DFT (PBEsol) predicts that a (110) surface slab of Sr4Mg3Ag (approximately 11 Å thick, indexed in the unit cell of the ordered structure) has an a of 5.717 angstrom, a cell length b of 16.27 angstrom, an average nearest-neighbor distance ⟨d_NN⟩ of 3.342 angstrom and an out-of-plane distance between the outermost atoms of 9.059 angstrom. DFT (r2SCAN) gives Mo substituting for W in WMnFe4 (space group F-43m) (1 in 4) (remark: doubtful) an a of 6.720 angstrom, a doped-site bond distance d_avg, averaged over the 16 nearest neighbours of 2.823 angstrom and a volumetric strain based on volume per atom of 0.317 %. DFT (r2SCAN) predicts that the (10-10) surface plane of YPt2Al (space group P6_3/mmc) (7.5 Å thick layer) has a surface energy γ of 1.92 J/m². DFT (r2SCAN) gives a Pb-for-Cu substitution in stannite-type Cu2HgSnTe4 (25% Pb-doped) a computed energy gap between occupied and unoccupied states of 0.000 eV.